Crystal; Space group; Case; Method; Remark; Result
BaBiNbO6; P-31c; neutral Va_Nb, Nb-rich conditions; r2SCAN meta-GGA; -; E_f 13.2 eV
YPtSb(311) slab; F-43m; top layer Pt, then Sb; r2SCAN meta-GGA; -; E_vac − E_F 4.5 eV
Ca3HfZr2N6; C2/m; Va_Ca, Wyck. 2a, frac. coords. 0 0 0; r²SCAN with HSE06 band edges; further charges may be stable; "(2+/2-) charge transition level above the VBM 0.10 eV; (2+/2-) charge transition level below the CBM 1.31 eV"
GaTi8N4; I4/m; (310) surface, ending in Ti over Ti; r2SCAN meta-GGA; -; mean tensile surface stress (τ_11 + τ_22)/2 1.5 N/m
BaGeSi3O9; P-6c2; Ge on Si's site; r²SCAN with HSE06 band edges; -; "zero-phonon energy for hole capture at a centre of charge -2 4.99 eV; reorganization energy for hole capture by the q = -2 defect 1.78 eV; mean phonon energy E_ph for capture of a hole by the -2 charge state 55 meV; lower-bound Huang-Rhys factor for capture of a hole by the defect with charge -2 32.5; classical hole capture barrier (q = -2) 1.44 eV; luminescence peak if a centre of charge -2 captures a hole radiatively 3.20 eV"
Ca2SiSe4; Pnma; P_Si; HSE06 hybrid DFT; -; "(+/0) charge transition level above the VBM 2.17 eV; donor ionization energy (+/0) 1.28 eV; acceptor ionization energy (0/-) 2.39 eV; (0/-) charge transition level below the CBM 1.07 eV"
Sr3Ag4Sb4(001) slab; Immm; top layer SrSb2, then Sr; r²SCAN+rVV10; -; E_vac − E_F 4.3 eV
Re2Se3S; P-1; -; r²SCAN+rVV10; -; E_form -0.5 eV per atom